First-principles data

Within r2SCAN+rVV10, P42/nmc tetragonal HfO₂ containing 6.25% silicon on the metal sites (clamped to the polar phase's (001) plane at +2% biaxial strain, in its own lowest orientation, one quasi-random Hf30Si2O64 cell) (remark: the tetragonal cell is distorted, and is tetragonal only on average) is found to have an effective coordination number of Si of 4.0, a mean bond length around Si of 1.673 Å, an effective coordination number of Hf of 6.2, a mean bond length around Hf of 2.119 Å, an effective coordination number of O of 2.9 and a mean bond length around O of 2.065 Å.
Within r2SCAN+rVV10, a (001)-oriented TiO₂/SiO₂ superlattice in the rutile structure (3 and 1 cation planes in turn, stress-free, space group Amm2) (remark: not checked against measurements) is found to have an effective coordination number of Si of 6, a max. Si displacement from ideal site of 0.00 Å and a max. O displacement from ideal site of 0.13 Å.
Within r2SCAN+rVV10, Si-doped, O-deficient polar orthorhombic Pca2_1 HfO₂ with Si on 6.25% of cation sites and uncompensated vacancies on 3.12% of O sites (stress-free, one quasi-random Hf30Si2O62 cell) is found to have an effective coordination number of Si of 5.4, a mean bond length around Si of 1.797 Å, an effective coordination number of Hf of 6.4, a mean bond length around Hf of 2.122 Å, an effective coordination number of O of 3.2 and a mean bond length around O of 2.083 Å.
Within r2SCAN+rVV10, Si/Sn co-doped tetragonal ZrO₂ (P42/nmc) with 6.25% Si and 6.25% Sn on the cation sites (stress-free, one quasi-random Zr28Si2Sn2O64 cell) (remark: the tetragonal cell is distorted, and is tetragonal only on average) is found to have an effective coordination number of Si of 4.0, a mean bond length around Si of 1.663 Å, an effective coordination number of Zr of 6.2, a mean bond length around Zr of 2.132 Å, an effective coordination number of Sn of 6.3 and a mean bond length around Sn of 2.094 Å.
ZrO₂ (Pca2₁) doped with Si at 3.12% of the cation sublattice (stress-free, one quasi-random Zr31SiO64 cell) was studied in r2SCAN+rVV10, where its effective coordination number of Si equals 4.9, its mean bond length around Si equals 1.789 Å, its effective coordination number of Zr equals 6.6, its mean bond length around Zr equals 2.139 Å, its effective coordination number of O equals 3.2 and its mean bond length around O equals 2.117 Å.
polar orthorhombic (Pca21) Hf0.5Zr0.5O2 with Si on 6.25% of the cation sites ((001) film at -2% biaxial strain, one quasi-random Hf15Zr15Si2O64 cell) was studied in r2SCAN+rVV10, where its effective coordination number of Si equals 4.9, its mean bond length around Si equals 1.739 Å, its effective coordination number of Hf equals 6.5, its mean bond length around Hf equals 2.108 Å, its effective coordination number of Zr equals 6.6 and its mean bond length around Zr equals 2.122 Å.
monoclinic ZrO₂ (P21/c) alloyed with Si at 6.25% of the metal sites (clamped to the polar phase's (001) plane at -2% biaxial strain, in its own lowest orientation, one quasi-random Zr30Si2O64 cell) was studied in r2SCAN+rVV10 (remark: the monoclinic phase is strongly distorted), where its effective coordination number of Si equals 4.0, its mean bond length around Si equals 1.661 Å, its effective coordination number of Zr equals 6.4, its mean bond length around Zr equals 2.121 Å, its effective coordination number of O equals 3.0 and its mean bond length around O equals 2.067 Å.
Within r2SCAN+rVV10, P42/nmc-phase Hf₀.₅Zr₀.₅O₂ with 6.25% Gd and 3.12% Si cation substitution, compensated by vacancies on 1.56% of the O sites (stress-free, one quasi-random Zr15Hf14Gd2SiO63 cell) is found to have an effective coordination number of Si of 4.0, a mean bond length around Si of 1.669 Å, an effective coordination number of O of 3.2 and a mean bond length around O of 2.120 Å.
monoclinic (P21/c) HfO2 with Si on 12.5% of the cation sites, with the dopants filling adjacent cation planes in turn, normal to the polar phase's b axis (stress-free, Hf28Si4O64 cell) was studied in r2SCAN+rVV10 (remark: the monoclinic phase is strongly distorted), where its effective coordination number of Si equals 4.4, its mean bond length around Si equals 1.717 Å, its effective coordination number of Hf equals 6.5, its mean bond length around Hf equals 2.113 Å, its effective coordination number of O equals 2.8 and its mean bond length around O equals 2.017 Å.
monoclinic HfO₂ (P21/c) alloyed with Si at 3.12% of the metal sites (stress-free, one quasi-random Hf31SiO64 cell) was studied in r2SCAN+rVV10, where its effective coordination number of Si equals 4.9, its mean bond length around Si equals 1.792 Å, its effective coordination number of Hf equals 6.6, its mean bond length around Hf equals 2.120 Å, its effective coordination number of O equals 3.3 and its mean bond length around O equals 2.104 Å.
silicon-doped monoclinic ZrO₂, S.G. P21/c, 3.12% cation-site doping, 1.56% of O sites vacant and uncompensated (stress-free, one quasi-random Zr31SiO63 cell) was studied in r2SCAN+rVV10, where its effective coordination number of Si equals 4.8, its mean bond length around Si equals 1.773 Å, its effective coordination number of Zr equals 6.5, its mean bond length around Zr equals 2.135 Å, its effective coordination number of O equals 3.3 and its mean bond length around O equals 2.114 Å.
Within r2SCAN+rVV10, HfO₂ (Pca2₁) doped with Si at 9.38% of the cation sublattice (stress-free, one quasi-random Hf29Si3O64 cell) (remark: the polar phase is strongly distorted) is found to have an effective coordination number of Si of 5.4, a mean bond length around Si of 1.794 Å, an effective coordination number of Hf of 6.2, a mean bond length around Hf of 2.107 Å, an effective coordination number of O of 2.9 and a mean bond length around O of 2.054 Å.
Within r2SCAN+rVV10, TiO₂ (anatase, 8 f.u. cell, 1 Si in place of Ti) ((001) film at -2% biaxial strain, space group P-42m) (remark: not checked against measurements; its symmetry isn't settled) is found to have an effective coordination number of Si of 6, a max. Si displacement from ideal site of 0.00 Å and a max. O displacement from ideal site of 0.22 Å.
Within r2SCAN+rVV10, tetragonal (P42/nmc) ZrO2 with Si on 6.25% of the cation sites and Ce on 6.25% of the cation sites (stress-free, one quasi-random Zr28Si2Ce2O64 cell) (remark: the tetragonal cell is distorted, and is tetragonal only on average) is found to have an effective coordination number of Si of 4.0, a mean bond length around Si of 1.665 Å, an effective coordination number of Zr of 6.3, a mean bond length around Zr of 2.138 Å, an effective coordination number of Ce of 7.3 and a mean bond length around Ce of 2.293 Å.
Within r2SCAN+rVV10, antipolar orthorhombic (Pbca) ZrO2 with Si on 9.38% of the cation sites (stress-free, one quasi-random Zr29Si3O64 cell) is found to have an effective coordination number of Si of 4.5, a mean bond length around Si of 1.728 Å, an effective coordination number of Zr of 6.7, a mean bond length around Zr of 2.143 Å, an effective coordination number of O of 3.0 and a mean bond length around O of 2.064 Å.
monoclinic ZrO₂ (P21/c) alloyed with Si at 6.25% of the metal sites (stress-free, one quasi-random Zr30Si2O64 cell) was studied in r2SCAN+rVV10, where its effective coordination number of Si equals 4.0, its mean bond length around Si equals 1.667 Å, its effective coordination number of Zr equals 6.5, its mean bond length around Zr equals 2.133 Å, its effective coordination number of O equals 3.1 and its mean bond length around O equals 2.077 Å.